Q: What does RPA@r2SCAN give for Hf2Mo3Pt [#166]?
A: The formation energy per atom is -0.31 eV atom⁻¹.

Task: estimate the r2SCAN-L result for SeZr [#63].
Answer: formation energy per atom -1.35 eV atom⁻¹